First-principles data

With HSE06 hybrid DFT, we obtain for a F–Be defect pair (F<sub>i</sub>–Be<sub>Ga</sub>) in wurtzite GaN (charge -1, spin 1/2, about Cs symmetry, nucleus: Ga with 4 N at 1.92 to 1.96 Å, 1.92 Å from the atom with the most spin, mean of 2 alike) (remark: the isotropic part lacks core polarization) a gallium-69 contact hyperfine constant of -51.0 MHz and a Ga-69 dipolar hyperfine constant A<sub>dip</sub> (A∥ = A<sub>iso</sub> + 2A_dip) of 0.99 MHz.